DFT results

DFT (r2SCAN) run on NbSiC2 in P3m1, (11-20) surface, 6.4 Å film finished: near-Fermi-level density of states (DOS, window half-width ≈ 0.2 eV) = 0.189 states/eV per atom